We ran AM05 on Y5LaN6 in C2/m and found that its calculated band gap is 0.16 eV.
When InGaAl2Sb4 in P-4m2 is calculated with AM05, the calculated band gap is 0.43 eV.
When Cs4OBrI in I4mm is calculated with DD-r2SCANH, the calculated band gap is 3.37 eV.
We ran HISS on Ta2NbSi in Ama2 and found that its calculated band gap is 0.00 eV.
We ran v2-sregTM on CuAl3As2Se2 in P-4m2 and found that its calculated band gap is 1.21 eV.
When NiLi in Pm-3m is calculated with GW (G₀W₀@PBEsol), the calculated band gap is 0.00 eV.
We ran hybrid DFT (HSE06) on Sr2ScSbO6 in I4/m (-0.8% biaxial strain in the (110) plane) and found that its calculated band gap is 5.74 eV.
When AlNbO4 in I-4m2 is calculated with hybrid DFT (HSE06), the calculated band gap is 3.19 eV.